DFT results

Task: estimate the r2SCAN with HSE06's shift result for amorphous hafnium aluminum oxynitride (Al/(Hf+Al) = 0.37, N/(N+O) = 0.5) (remark: a learned potential made the glass).
Answer: calculated Eg (Tauc) 3.47 eV and optical constant n at 633 nm 2.298

Q: What does r2SCAN+rVV10 give for amorphous Si50La35B15 oxynitride with 30% N (remark: a learned potential made the glass)?
A: The mass density is 4.298 g/cm^3, the Young modulus is 101 GPa, the average cation coordination number is 4.92, the average bond distance is 2.085 angstrom and the formation energy is -2.65 eV/atom.

Q: What does r2SCAN meta-GGA give for amorphous hafnium lutetium oxynitride (Lu/(Hf+Lu) = 0.17, N/(N+O) = 0.5) (remark: a learned potential made the glass)?
A: The total dielectric constant (electronic + ionic) is 25.9.

Q: What does r2SCAN with HSE06's shift give for a-In0.11Se0.89 (remark: a learned potential made the glass)?
A: The optical constant n at 1550 nm is 2.799.

Q: What does r2SCAN with HSE06's shift give for amorphous Ga56Ge30Al14 oxide (remark: a learned potential made the glass)?
A: The optical constant n at 633 nm is 1.826.

Task: estimate the r2SCAN+D3 result for a-Ge0.27S0.73 (remark: a learned potential made the glass).
Answer: formation energy -0.217 eV/atom

Q: What does r2SCAN+rVV10 give for amorphous La51Sc35Lu14 oxide (remark: a learned potential made the glass)?
A: The mass density is 5.905 g/cm^3, the Young modulus is 100 GPa, the average cation coordination number is 6.09, the average bond distance is 2.313 angstrom and the formation energy is -3.71 eV/atom.

Q: What does r2SCAN meta-GGA give for a-Si0.48B0.27Ca0.25O1.615 (remark: a learned potential made the glass)?
A: The total dielectric constant (electronic + ionic) is 6.10.